- clean InP(110), surface In atom (bonded to 3 P, and to S of the adsorbate; 0.5 Å below the adsorbate-free surface's top heavy atom) beside intact adsorbed H2S, coverage 0.68 × 10¹⁴ cm⁻²: r2SCAN ΔSCF on r2SCAN+rVV10 geometries (remark: its lab check passed, but had no case like this; its calibration, in a metal, may not carry over) core-level In 3d5/2 binding energy (from the vacuum level of the adsorbate-free surface, calibrated to one measured line) 449.30 eV
- amorphous InGaZnO4 of low density (5.53 g/cm³), O vacancy holding one H (charge 0; as H on metal; the missing O was bonded to 1 In, 1 Ga and 1 Zn; nearest metals Ga at 1.7 Å, Zn at 2.2 Å, In at 2.6 Å, Zn at 3.1 Å and Zn at 3.5 Å): LAK on r2SCAN geometries (remark: not checked against measurements; a learned potential made the glass; this form is never the stable one in HSE06) standard deviation of the whole ESR pattern from In, Ga and H hyperfine splittings 695.2 mT, standard deviation of the whole ESR pattern from In, Ga and H hyperfine splittings (without the nucleus that adds most) 17.2 mT, participation ratio of the spin (as a share of a cell of about 170 atoms) 0.026